Calculated properties

* Ba2Pd3AuSn4 (P-4m2), neutral Pd interstitial, 30-atom cell, from the pure elements: DFT (PBEsol) E_f 0.28 eV